Simulation summary

When tetragonal Br1 Mn1 O3 Sr2 [P4/nmm] is calculated with r2SCAN+U+rVV10, the absorptive part of the interband relative permittivity at 0.5 eV is 3.6, the absorptive part of the interband relative permittivity at 0.75 eV is 2.0, the absorptive part of the interband relative permittivity at 1 eV is 2.0, the absorptive part of the interband relative permittivity at 1.25 eV is 2.2, the absorptive part of the interband relative permittivity at 1.5 eV is 1.0 and the absorptive part of the interband relative permittivity at 2 eV is 0.91.

We ran r2SCAN+U shifted to the HSE06 gap on trigonal Cs1 O8 S2 V1 [P-3] and found that its photon energy hν at the 1 per micron onset of direct absorption is 3.47 eV, its calculated energy difference ΔE (absorption onset minus band gap) is 0.24 eV, its photon energy hν at the 10 per micron onset of direct absorption is 5.03 eV, its α_dir(589 nm) is 0.00 per μm and its theoretical maximum power conversion efficiency of a 0.5 μm thick solar cell from direct absorption is 1.0 %.

We ran r²SCAN on triclinic Ca3 Fe3 N5 [P-1] and found that its formation energy from the elements is -0.73 eV per atom.

We ran r2SCAN+U on KCaPuBr6 [P-31c] and found that its average volume per atom is 37.9 Å³ per atom.

When Pr3WO6Cl3 [P63/m] is calculated with r²SCAN, the ratio of bulk modulus to shear modulus is 1.85, the P-wave velocity V_P is 5.27 km s⁻¹, the shear sound velocity is 2.95 km s⁻¹, the v_m is 3.29 km s⁻¹, the characteristic Debye temperature Θ is 390 K and the κ_min is 0.99 W/mK.

When monoclinic Eu1 I3 O9 [P2_1/c] is calculated with r²SCAN, the m_h* (14° from a) is 2.9 mₑ, the b-axis hole effective mass is 6.5 mₑ and the hole eff. mass (14° from ab-plane normal) is 8.4 mₑ.

When Ti2Mn2Ir2ZnAl [P-4m2] is calculated with r²SCAN, the magnetic moment per atom is 0.00 Bohr magnetons per atom.

When monoclinic Pm2 Pr1 Te6 Tl3 [C2/m] is calculated with r2SCAN+rVV10, the average volume per atom is 35.7 Å³ per atom.

When monoclinic Br1 Ca2 F1 O1 [C2/m] is calculated with HSE, the calculated minimum direct band gap is 5.26 eV and the calculated fundamental gap including spin–orbit effects is 5.16 eV.

We ran r2SCAN+rVV10 on Tl9CeTe6 [I4/m] and found that its ratio of bulk modulus to shear modulus is 1.97, its P-wave velocity V_P is 2.43 km s⁻¹, its shear sound velocity is 1.34 km s⁻¹, its v_m is 1.49 km s⁻¹, its characteristic Debye temperature Θ is 139 K and its κ_min is 0.28 W/mK.

We ran r²SCAN on rhombohedral Ni5 Sn5 Ta1 Ti4 [R3m] and found that its calculated fundamental gap including spin–orbit effects is 0.00 eV.

We ran r²SCAN on trigonal Al2 Ga1 Pd2 [P-3m1] and found that its magnitude of the Ga quadrupole coupling constant is 49.6 MHz, its highest NQR transition frequency for Ga is 24.8 MHz, its electric field gradient V_zz at Al is -2.29 ×10²¹ V/m², its Al quadrupolar asymmetry parameter η_Q is 0.00, its magnitude of the Al quadrupole coupling constant is 8.12 MHz and its highest NQR transition frequency for Al is 2.43 MHz.

We ran r2SCAN+rVV10 on monoclinic C10H11NO2 [P2_1] and found that its energy separation ΔE to the next valence band is 0.00 eV.

We ran r²SCAN on cubic Fe1 Ga1 Pt1 Ru1 [F-43m] and found that its perceptual lightness L* is 78, its CIE a* is 3, its b* is -4 and its chroma in the CIE L*a*b* colour space is 5.

We ran r2SCAN+rVV10 on triclinic As2 F12 Pd1 [P-1] and found that its energy separation ΔE to the next valence band is 0.67 eV.

When hexagonal Ag1 Bi2 Ca3 Sn3 [P-62m] is calculated with r2SCAN+rVV10, the Fermi-level density of states g(E_F) in the presence of SOC is 0.46 per eV per atom.

When monoclinic Ga1 Pd2 Sc2 [C2/c] is calculated with r²SCAN, the Bader volume averaged over Sc sites is 11.6 Å^3, the Bader volume averaged over Pd sites is 22.8 Å^3 and the Bader volume averaged over Ga sites is 20.3 Å^3.

When tetragonal Bi1 La2 Pd2 [P4/mbm] is calculated with r2SCAN+rVV10, the average volume per atom is 25.1 Å³ per atom.

When SrCa2CrF8 [Pmmm] is calculated with r2SCAN+U, the nearest-neighbour Cr–F distance is 2.14 Å, the nearest-neighbour Ca–F distance is 2.23 Å and the nearest-neighbour Sr–F distance is 2.47 Å.

We ran r²SCAN on LaMgGa3 [Cmcm] and found that its ρλ product along the least favorable axis is 34.0 ×10⁻¹⁶ Ω m².

When tetragonal Ag1 In2 Ir2 Mg5 [P4/mbm] is calculated with r²SCAN, the mean Bader effective charge Q_B of Mg is 1.49 e, the mean Bader effective charge Q_B of Ir is -2.74 e, the mean Bader effective charge Q_B of Ag is -1.68 e and the mean Bader effective charge Q_B of In is -0.15 e.

We ran r²SCAN on tetragonal ordered In2.5Ga0.5Sn2 [P4/mmm] and found that its indium 5s density of states at the Fermi energy per eV per indium atom is 0.13, its indium 5p density of states at the Fermi energy per eV per indium atom is 0.27, its gallium 4s density of states at the Fermi energy per eV per gallium atom is 0.12, its gallium 4p density of states at the Fermi energy per eV per gallium atom is 0.39, its tin 5s density of states at the Fermi energy per eV per tin atom is 0.078 and its tin 5p density of states at the Fermi energy per eV per tin atom is 0.50.

When Nb4VW3 [Pmmm] is calculated with r²SCAN, the Bader volume averaged over Nb sites is 15.2 Å^3, the Bader volume averaged over V sites is 13.2 Å^3 and the Bader volume averaged over W sites is 19.9 Å^3.

We ran r²SCAN on monoclinic Al3 C3 W2 Zr4 [C2/c] and found that its nearest-neighbour W–C distance is 2.12 Å, its nearest-neighbour Zr–C distance is 2.28 Å and its closest Al–Al contact distance is 2.70 Å.